At the r²SCAN level, an O atom (bonded to 1 In, 1 Ga and 1 Zn; 2.55 Å from the defect) at an O vacancy holding one H (charge -1; as H on metal; the missing O was bonded to 1 In and 2 Zn; nearest metals Zn at 1.9 Å, In at 2.2 Å, Zn at 2.4 Å, Ga at 3.0 Å and Zn at 3.5 Å) in InGaZnO4 in the amorphous state (remark: not checked against measurements; a learned potential made the glass; metals trap two of the electrons, and in HSE06 such forms are almost never as stable as charge +1; without the cell's charged background, about 0.2 eV higher per unit of positive charge; with the core hole its sign may differ) shows a ΔEB(O 1s, initial state) with respect to the pristine-film O average of 0.04 eV and an initial-state O 1s core-level shift (CLS) from the same atom's binding energy in the pristine structure of 0.08 eV.